- Ba2YO4 in No. 139, using the Ba2InO4 cell parameters: DFT (LDA) density of states N(E) averaged over approximately E_F ± 0.2 eV 0.913 states/eV per atom
- ZrCu2Ni2Ga in No. 44, +0.5% isotropic strain within the (001) plane: vdW-DF density of states N(E) averaged over approximately E_F ± 0.2 eV 0.722 states/eV per atom
- Ge9C in No. 160, uniaxial [0001] strain of -0.8%: hybrid DFT (HSE06) density of states N(E) averaged over approximately E_F ± 0.2 eV 0.052 states/eV per atom, E_strained − E_unstrained 0.744 meV/atom, uniaxial stress σ (positive in tension) -1.446 GPa
- LaAg3Zn2 in No. 191: DFT-PBEsol density of states N(E) averaged over approximately E_F ± 0.2 eV 0.563 states/eV per atom, isotropic shear modulus μ (Hill approximation) 37.79 GPa, VRH Young's modulus 99.49 GPa, stiffness matrix element C11 136.1 GPa, stiffness matrix element C12 59.91 GPa, stiffness matrix element C13 69.65 GPa
- CaLa2Te3 in No. 164: DFT (r2SCAN) density of states N(E) averaged over approximately E_F ± 0.2 eV 0.494 states/eV per atom, free-carrier plasma energy averaged over all directions 2.905 eV, ω_p (basal plane) 3.423 eV, ω_p ∥ c 1.369 eV, (ρλ)_avg over directions 29.52 10⁻¹⁶ Ω m², ρλ perpendicular to the c-axis 21.69 10⁻¹⁶ Ω m²
- TiW2TaSi4 in No. 25: hybrid DFT (HSE06) (remark: doubtful) density of states N(E) averaged over approximately E_F ± 0.2 eV 0.379 states/eV per atom
- Zr3CdC in No. 221: HSE03 density of states N(E) averaged over approximately E_F ± 0.2 eV 0.449 states/eV per atom
- HfZrGe2As2 in No. 99: WC density of states N(E) averaged over approximately E_F ± 0.2 eV 0.347 states/eV per atom
- RuCuAl2 in No. 160, using the AgCuAl2 cell parameters: hybrid DFT (HSE06) density of states N(E) averaged over approximately E_F ± 0.2 eV 0.263 states/eV per atom
- PtCu in No. 129: SG4 density of states N(E) averaged over approximately E_F ± 0.2 eV 0.829 states/eV per atom, mean Fermi velocity ⟨v_F⟩ 4.204 10⁵ m/s, free-carrier plasma energy averaged over all directions 6.597 eV, ω_p (basal plane) 7.249 eV, ω_p ∥ c 5.046 eV, (ρλ)_avg over directions 7.311 10⁻¹⁶ Ω m²
- Sc2Zn in I4/mmm, on the lattice of Hf2Zn: TPSS density of states N(E) averaged over approximately E_F ± 0.2 eV 1.342 states/eV per atom, mean Fermi velocity ⟨v_F⟩ 1.877 10⁵ m/s
- Ti2TaMo3 in No. 99: DFT (r2SCAN) density of states N(E) averaged over approximately E_F ± 0.2 eV 1.097 states/eV per atom, free-carrier plasma energy averaged over all directions 5.488 eV, ω_p (basal plane) 6.298 eV, ω_p ∥ c 3.318 eV, (ρλ)_avg over directions 7.226 10⁻¹⁶ Ω m², ρλ perpendicular to the c-axis 5.523 10⁻¹⁶ Ω m²